Calculated properties

RuNiCuAl2 in I4mm
functional: AM05
density of states within about 0.2 eV of the Fermi level: 0.443 states/eV per atom

AlZnPdBa(11-20) surface in No. 160, 6.5 Å thick
functional: WC
density of states within about 0.2 eV of the Fermi level: 0.477 states/eV per atom

SrIrBN in P4/nmm, (100) surface, 13.1 Å film
functional: HSE12
density of states within about 0.2 eV of the Fermi level: 0.192 states/eV per atom

AlGa₂Ni₃ in No. 164
functional: DFT-PBEsol
density of states within about 0.2 eV of the Fermi level: 0.433 states/eV per atom

Sn₂Au₃Pd₂(001) surface in No. 12, 7.7 Å thick
functional: WC
density of states within about 0.2 eV of the Fermi level: 0.421 states/eV per atom

ZnHgSeTe in No. 31
functional: TM
density of states within about 0.2 eV of the Fermi level: 0.023 states/eV per atom

RhIr₂, (001) surface slab, ~11 Å thick
functional: DFT-PBEsol
density of states within about 0.2 eV of the Fermi level: 1.118 states/eV per atom

NaFeH3 in P63/mmc, (11-20) surface, 5.0 Å film
functional: DFT-PBEsol
density of states within about 0.2 eV of the Fermi level: 0.451 states/eV per atom
spin polarisation near the Fermi level: -66.14 %
largest spin moment on one atom: 1.598 μB

AuZr₃Hf₃Sb₂(10-10) surface in No. 189, 13.3 Å thick
functional: DFT-PBEsol
density of states within about 0.2 eV of the Fermi level: 1.027 states/eV per atom

Al₃Ir(0001) surface in No. 194, 3.9 Å thick
functional: DFT-PBEsol
density of states within about 0.2 eV of the Fermi level: 1.525 states/eV per atom

Au₂Ca₂Ba in No. 36
functional: mBEEF
remark: doubtful
density of states within about 0.2 eV of the Fermi level: 0.690 states/eV per atom

TiNb in I4/mmm, (110) surface, 14.7 Å film
functional: DFT-HSE06
density of states within about 0.2 eV of the Fermi level: 1.183 states/eV per atom